DFT results

Compound  System  Method  Remark  Result
oxygen vacancy (V_O) in a-Ga2O3  sample of 31 electron-trapping sites, Fermi energy at the conduction band edge  HSE06 (relaxed in HSE06)  a learned potential made the glass; not checked against measurements  fraction of sites for which q = +2 is the stable charge state 6 %
an O vacancy in amorphous Ga-Zn oxide (Ga:Zn = 1:5)  28 sampled sites that can trap electrons, Fermi level at the conduction band minimum  DD-PBE0  a learned potential made the glass; not checked against measurements  fraction of sites for which q = +2 is the stable charge state 4 %
O-vacancy defect in a-In-Sn-Zn-O of metal composition In:Sn:Zn = 1:1:1 (atomic)  sample of 23 electron-trapping sites, Fermi energy at the conduction band edge  HSE06  a learned potential made the glass; not checked against measurements  fraction of sites for which q = +2 is the stable charge state 78 %; fraction of sites for which q = 0 is the stable charge state 22 %